CrVTa8C8 (No. 83) by PBEsol (remark: doubtful: the cells may be in different spin or electronic states, so their differences needn't come from the stated change) -> ΔE_mix vs. I4/m Ta4CrC4 and I4/m Ta4VC4 1.107 meV atom⁻¹